## YNi2CuGa4 in R-3m, (11-20) surface, 4.1 Å film
DFT-PBEsol results
surface energy σ: 1.36 J m-2

## CoAg2Cu (11-20) in R3m, #160, slab thickness = 5.4 Å
PET-OMat-S (machine-learned potential) results
surface energy σ: 1.02 J m-2

## ScPdCu in Cmcm, (100) surface, 8.5 Å film
MACE-MPA-0 (machine-learned potential) results
surface energy σ: 1.29 J m-2

## CrIr2 (001) in Cmcm, #63, slab thickness = 6.4 Å
DFT (r2SCAN) results
surface energy σ: 2.70 J m-2

## Na2Fe2OSe2 in I4/mmm, (100) surface, 8.0 Å film
DFT (r2SCAN) results
surface energy σ: 0.64 J m-2

## Rh4NiIn5 in P4/mmm, (110) surface, 4.4 Å film
HSEsol results
remark: doubtful: it includes the strain energy of another functional's geometry
surface energy σ: 1.54 J m-2

## Ta2AuAl (100) in I4/mmm, #139, slab thickness = 7.8 Å
r2SCAN+SOC results
remark: doubtful: it includes the strain energy of another functional's geometry
surface energy σ: 2.34 J m-2

## Pd3Al (101) in I4/mcm, #140, slab thickness = 6.7 Å
EAM (force field) results
remark: doubtful
surface energy σ: 1.39 J m-2